crystal & space group & method & remark & alloy formation enthalpy from the Cmcm parent compounds La3TaO7 and Y3TaO7 [meV/atom] \\
\hline
orthorhombic LaO7TaY2 & Cmcm, No. 63 & rSCAN & doubtful: it includes the strain energy of another functional's geometry & -30.90 \\